Simulation summary

cubic RbNiF3 (Pm-3m), start: HSE06 / spin-polarised G0W0 from HSE06 (with PBE+U's spin-orbit coupling added) / SOC-corrected G₀W₀ bandgap (HSE06 starting point): 8.85 eV / conduction band edge spin splitting (HSE06+G0W0 with SOC): 0.00 eV / separation between the CBM and the lowest empty d state in spin-orbit-corrected one-shot GW starting from HSE06: 0.00 eV
B2 Mn1 O4 (I4̄), start: HSE06 / spin-polarised G0W0 from HSE06 (with PBE+U's spin-orbit coupling added) / SOC-corrected G₀W₀ bandgap (HSE06 starting point): 7.62 eV / conduction band edge spin splitting (HSE06+G0W0 with SOC): 0.00 eV / separation between the CBM and the lowest empty d state in spin-orbit-corrected one-shot GW starting from HSE06: 0.63 eV
AgMnF3 (Pm-3m), start: HSE06 / spin-polarised G0W0 from HSE06 (with PBE+U's spin-orbit coupling added) / SOC-corrected G₀W₀ bandgap (HSE06 starting point): 3.45 eV / conduction band edge spin splitting (HSE06+G0W0 with SOC): 0.00 eV
K2NiFeO4 (I-4), start: HSE06 / spin-polarised G0W0 from HSE06 (with PBE+U's spin-orbit coupling added) / SOC-corrected G₀W₀ bandgap (HSE06 starting point): 3.39 eV / conduction band edge spin splitting (HSE06+G0W0 with SOC): 1.52 eV / separation between the CBM and the lowest empty d state in spin-orbit-corrected one-shot GW starting from HSE06: 0.00 eV
cubic perovskite CsMnF₃, start: HSE06 / spin-polarised G0W0 from HSE06 (with PBE+U's spin-orbit coupling added) / SOC-corrected G₀W₀ bandgap (HSE06 starting point): 8.29 eV / conduction band edge spin splitting (HSE06+G0W0 with SOC): 0.00 eV / separation between the CBM and the lowest empty d state in spin-orbit-corrected one-shot GW starting from HSE06: 1.99 eV
F4 Fe1 Zn1 (Cmmm), start: HSE06 / spin-polarised G0W0 from HSE06 (with PBE+U's spin-orbit coupling added) / SOC-corrected G₀W₀ bandgap (HSE06 starting point): 4.78 eV / conduction band edge spin splitting (HSE06+G0W0 with SOC): 0.00 eV / separation between the CBM and the lowest empty d state in spin-orbit-corrected one-shot GW starting from HSE06: 2.33 eV
tetragonal spinel Mn₃O₄, start: HSE06 / spin-polarised G0W0 from HSE06 (with PBE+U's spin-orbit coupling added) / SOC-corrected G₀W₀ bandgap (HSE06 starting point): 3.36 eV / conduction band edge spin splitting (HSE06+G0W0 with SOC): 0.00 eV / separation between the CBM and the lowest empty d state in spin-orbit-corrected one-shot GW starting from HSE06: 0.00 eV
Ag1 Co1 F3 (R3̄c), start: HSE06 / spin-polarised G0W0 from HSE06 (with PBE+U's spin-orbit coupling added) / SOC-corrected G₀W₀ bandgap (HSE06 starting point): 4.56 eV / conduction band edge spin splitting (HSE06+G0W0 with SOC): 0.00 eV / separation between the CBM and the lowest empty d state in spin-orbit-corrected one-shot GW starting from HSE06: 3.01 eV
FeF2 (C2/m), start: HSE06 / spin-polarised G0W0 from HSE06 (with PBE+U's spin-orbit coupling added) / SOC-corrected G₀W₀ bandgap (HSE06 starting point): 5.27 eV / conduction band edge spin splitting (HSE06+G0W0 with SOC): 0.73 eV / separation between the CBM and the lowest empty d state in spin-orbit-corrected one-shot GW starting from HSE06: 1.67 eV